First-principles data

r2SCAN meta-GGA run on ordered Al0.5Ga0.5TaO4 [Cm] (remark: doubtful) finished: electron effective mass = 1.37 mₑ
r2SCAN meta-GGA run on La4SeS3O4 [Cm], at 6 GPa finished: electron effective mass = 0.55 mₑ
r2SCAN meta-GGA run on CdCs2SbH [P21/m], on the lattice of Cs2CdAsH (remark: doubtful) finished: electron effective mass = 0.57 mₑ
HSE06 hybrid DFT run on Zn3PbSSe3 [Pmm2], +1% uniaxial strain along [010] finished: electron effective mass = 0.28 mₑ